According to r²SCAN+rVV10, La2O3–Al2O3 glass (66 mol% La2O3, 34 mol% Al2O3) (remark: a learned potential made the glass) has a density ρ of 5.419 g cm⁻³, a Young's modulus E of 85.7 GPa, an average coordination number of the cations of 5.83, a mean nearest-neighbour bond distance of 2.315 Å and a formation energy of -3.56 eV/atom.
At the DFT-r2SCAN level, glassy Fe69Si20P11 (at.%) (remark: a learned potential made the glass) shows a density ρ of 6.722 g cm⁻³, an average coordination number Z of 12.0, a mean nearest-neighbour bond distance of 2.555 Å and a formation energy of -0.135 eV/atom.